Calculations on AlCl3 adsorbed on the N(CH3)2-precovered Al-terminated Al3Ta(110) surface (3.6 N(CH3)2/nm²) (surface cell area 1.4 nm²) with rev-vdW-DF2 (remark: this method missed its lab check on clean surfaces) yield an adsorbate binding energy (negative = attractive) of -1.78 eV and a change in E_ads with respect to the pristine surface (positive = less strongly bound) of 0.54 eV.
With RPBE-D3//r2SCAN+rVV10, we obtain for BF3 adsorbed on hydroxylated bixbyite In2O3(111), with 3.4 bridging OH per nm² (coverage 0.56 per nm², intact) (remark: not checked against measurements) an electronic adsorption energy ΔE_ads, exothermic negative of -1.47 eV.